{"compound": "Hf₂SnS₃Se₃", "system": "sheet", "method": "DFT (r2SCAN)", "ionization energy [eV]": 6.3}
{"compound": "GaAlAs2", "space_group": "C222", "system": "+1.5% biaxial strain in the (010) plane", "method": "PET-OMAD-S (machine-learned potential)", "cell volume per atom [Å^3/atom]": 23}